Calculated properties

An H atom (neighbours In at 1.79 Å (which has 4 O), In at 2.07 Å (5 O); nearest O at 2.70 and 2.84 Å) at an O vacancy holding two H (charge 0; as two H on metals; the missing O was bonded to 2 In, 1 Ga and 1 Zn; nearest metals In at 2.0 Å, Ga at 2.3 Å, Zn at 2.6 Å, In at 2.6 Å and Zn at 3.5 Å) in low-density amorphous structure of InGaZnO4 at 4.75 grams per cubic centimetre was studied in HSE06 on r2SCAN geometries (remark: such values missed their lab check, which had only other elements; a learned potential made the glass; includes a lasting rearrangement of the glass), where its ²H C_Q equals 0.068 MHz and its electric field gradient asymmetry parameter equals 0.10.

Within r2SCAN+rVV10, O2 on alpha-Al2O3(0001) bearing 5.1 singly coordinated OH and 5.1 bridging OH per nm² (coverage 0.73 per nm², intact) is found to have a deformation energy of the surface of 0.02 eV, an adsorbate distortion energy of 0.00 eV, an interaction energy (E_int) of the distorted fragments, adsorbate and surface of -0.14 eV, a non-local dispersion part of the adsorption energy of -0.10 eV, a change in zero-point energy upon adsorption of 0.02 eV and a maximum harmonic frequency of the adsorbate of 1625 1/cm.

Within ωB97M-V/C-PCM//B3LYP-D4, the aqueous-phase reaction of HF2⁻ with Ge(GeH3)(OH)2-GeH3 (Ge cluster model) that breaks the Ge-Ge bond (no further explicit waters, etchant at 1 mol/L, associative path) (remark: this method missed its lab check; with so few waters the separated reactants lie too high, so the etchant seems too reactive) is found to have a Gibbs energy change ΔG for forming the prereaction complex from the separated reactants at 25 °C of 2.7 kJ mol⁻¹, a Gibbs free energy change at 25 °C from the separated reactants to transition state 1 (Ge-F bond-forming step) of 47.0 kJ mol⁻¹, a ΔG(INT1, adduct) at 25 °C relative to separated reactants of 16.4 kJ mol⁻¹, a Gibbs free energy of the second intermediate (bond cleaved, new group on the central atom) relative to the separated reactants at 25 °C of 85.4 kJ mol⁻¹, a relative free energy of TS3 (2 H transfers, 25 °C, isolated reactants = 0) of 95.5 kJ mol⁻¹ and a G(product complex) − G(separated reactants) at 25 °C of -27.2 kJ mol⁻¹.

A C atom (in C9H15Pt; bonded to H, 2 C and Pt; one of 2 alike) of the adsorbed product of the step Pt(MeCp)Me3 → C9H15Pt* + H* (Pt(MeCp)Me3 dissociates at a C-H bond of the ring's methyl) on uncovered (111) face of platinum (coverage 0.94 per nm²) was studied in PBEsol ΔSCF on r2SCAN+rVV10 geometries (remark: its lab check passed, but had no case like this; the program warned about the relaxation's electronic state; the product may have lower forms), where its C 1s binding energy (referenced to the Fermi level, calibrated to one measured line) equals 284.47 eV.